MACE-MPA-0 (machine-learned potential) run on RuSi2 (space group P4/mmm) finished: K0 = 202 GPa
vdW-DF2 run on KTlBiH (space group P3m1) finished: K0 = 14 GPa
DFT (PBEsol) run on Mg2CuAlS4 (space group I-42m), on the lattice of Mg2CuAlSe4 finished: K0 = 32 GPa
rVV10 run on RePt2SSe5 (space group P3m1) finished: K0 = 51 GPa
PET-OMat-S (machine-learned potential) run on Sr2LaInTe4 (space group P2/m) finished: K0 = 31 GPa
PET-OMat-S (machine-learned potential) run on Sr2CoCuP2 (space group P-6m2) finished: K0 = 66 GPa
HSE06 hybrid DFT run on LiHfRhPb (space group F-43m) finished: K0 = 133 GPa
MACE-MPA-0+D3(BJ) (machine-learned potential) run on KLiMg3O4 (space group Cm) finished: K0 = 72 GPa